## rock-salt MgS (Fm$\bar{3}$m)
hybrid DFT (HSE06) results
computed minimum direct band gap: 4.865 eV

## Sn5SSe2Te2 (R3m)
B3PW91 results
remark: doubtful: the cells may differ in a second way, such as a distortion that only some of them made, so their differences needn't come from the stated change
computed minimum direct band gap: 0.655 eV

## ordered In$_{0.5}$Al$_{0.5}$Sb (P$\bar{4}$m2)
DFT (r2SCAN) results
computed minimum direct band gap: 0.894 eV

## Sr$_4$Sb$_2$O (I4mm), +1.2% biaxial strain in the (001) plane
DFT (LDA) results
computed minimum direct band gap: 1.062 eV

## α-Mg$_2$C$_3$
hybrid DFT (HSE06) results
computed minimum direct band gap: 3.547 eV

## BiAlO$_3$ (Cm), on the lattice of BiGaO3
HSEsol results
computed minimum direct band gap: 4.070 eV

## sellaite (MgF$_2$), started as rutile
hybrid DFT (HSE06) results
computed minimum direct band gap: 9.518 eV
expt.: band gap = 12.0 eV

## ferroelectric LiNbO$_3$
hybrid DFT (HSE06) results
computed minimum direct band gap: 5.113 eV
expt.: smallest direct gap = 4.3 eV (single crystal, 298 K, direct transition)